Formula, Symmetry, Case, Method, Remark, ²⁷Al Fermi contact coupling A_iso [MHz], ²⁷Al anisotropic hyperfine constant b (A∥ = a + 2b) [MHz]
alpha-Al2O3, "R-3c, no. 167", "Hf-Hf pair (Hf_Al–Hf_Al), charge 0, spin 1, about Ci symmetry, nucleus: Al with 6 O at 1.84 to 1.99 Å, 3.27 Å from the atom with the most spin, mean of 2 alike", PBEsol on HSE06 geometries, the ground state is unsure; the isotropic part lacks core polarization, 16.1, 0.51
aluminum nitride AlN, -, "C-Ga pair (C_N–Ga_Al), charge 0, spin 1/2, about C1 symmetry, nucleus: Al with 3 N at 1.88 to 1.91 Å and 1 C at 1.94 Å, 1.94 Å from the atom with the most spin", r²SCAN on HSE06 geometries, the isotropic part lacks core polarization, -22.0, 2.54